DFT results

ordered Si0.5Ge0.125Sn0.375 (No. 8) by DFT (r2SCAN) => calculated band gap 0.28 eV